We ran r2SCAN meta-GGA on Sc_Mg in magnesium oxide (charge +1) and found that its Sc displacement from the ideal lattice site is 0.00 Å.
We ran r2SCAN meta-GGA on Sc_C in carbon [Fd-3m] (charge +1) (remark: rough, as its electronic state depends on the k-points) and found that its Sc displacement from the ideal lattice site is 0.43 Å.